At the r2SCAN+rVV10 level, tetragonal Ba$_4$As$_2$O(110) with a tetragonal GeO$_2$(100) overlayer shows a work of separation of 0.62 J/m², a shortest distance across of 2.72 Å and an interface dipole of 2.84 eV.

At the r2SCAN+rVV10 level, orthorhombic Sr$_2$Ta$_2$O$_7$(010) with a L10 NbIr(100) overlayer shows a shortest distance across of 2.16 Å and an interface dipole of 0.71 eV.